1. monoclinic Ti2Sn3SSe9 in Cm, isolated sheet, 2 layers: rVV10 WF 5.91 eV
2. Ca3Ni4In4, slab model of the (001) surface, about 8 Å thick (on the ordered crystal's own axes): DFT (LDA) WF 4.03 eV
3. (10-10)-oriented hexagonal Ti6GeSi2 surface in P-62m, 17.8 Å film: hybrid DFT (HSE06) WF 3.88 eV
4. (0001)-oriented rhombohedral Cu3Si2 surface in R-3m, 9.8 Å film: DFT (PBEsol) WF 5.10 eV